First-principles data

Compound & Symmetry & Case & Theory & on-site IFC along the stiffest principal axis (rest of the lattice fixed) [eV/Å²] & on-site force constant along the intermediate principal axis (all other atoms fixed) [eV/Å²] & on-site IFC (softest axis, other atoms fixed) [eV/Å²] \\
\hline
bixbyite O$_3$Y$_2$ & - & nearest-neighbor Hf$_\text{Y}$–N$_\text{O}$ pair, charge 0, C1 symmetry, atom: the defect's N, with 1 Hf, 3 Y and 2 O as neighbours & DFT (r2SCAN) & 21.8 & 12.2 & 10.1 \\
zinc-blende InP & F$\bar{4}$3m & nearest-neighbor O$_\text{P}$–O$_\text{P}$ pair, charge 0, C2v symmetry, atom: one of the defect's two O, with 3 In as neighbours & DFT (r2SCAN) & 8.66 & 7.33 & 1.94 \\